GFN1-xTB (tight binding) run on ordered Sn₀.₃Si₀.₇ (space group I4̄m2, no. 119), (001) biaxial strain, ε = -0.5% finished: cell volume per atom = 24.8 Å³ per atom
PBEsol run on ordered MgS₀.₂₅Se₀.₇₅ (space group Pmmm, no. 47) finished: E_form = -1.31 eV atom⁻¹